| crystal | space group | theory | formation enthalpy [eV/atom] |
|---|---|---|---|
| Al1 Cr2 Li1 O8 V2 | Imm2, #44 | r²SCAN+U | -2.61 |